First-principles data

r²SCAN+rVV10 gives the reaction NH3(g) → NH2* + H* (dissociative adsorption; NH2 goes to the Ga atom and H to the Sb atom) at two bonded surface atoms (bare Ga and bare Sb) on adsorbate-free GaSb(110) (lateral cell area of 1.58 nm²) a d(N-Ga) of the new bond, product of 1.83 Å and a d(H-Sb) of the new bond, product of 1.75 Å.